DFT results

Task: estimate the PBE result for La₂Ir (space group No. 140).
Answer: atomic volume 28.3 A^3/atom

Q: What does r2SCAN+rVV10 give for CsPt₂B₂ (space group No. 139)?
A: The atomic volume is 20.0 A^3/atom.